Calculated properties

r2SCAN meta-GGA predicts that TlNO3 [P31] has an enthalpy of formation of -0.59 eV atom⁻¹. When TlNO3 (Pnma) is measured, the formation enthalpy is -58.2 kcal/mol (298 K). r2SCAN+rVV10 predicts that PbHfO3 (lead hafnium oxide) [Pnma] has a crystallographic density D_x of 9.77 g/cm³, an E_hull (compound itself excluded from the hull) of 53 meV per atom and a cohesive energy (E_coh) of 6.44 eV atom⁻¹.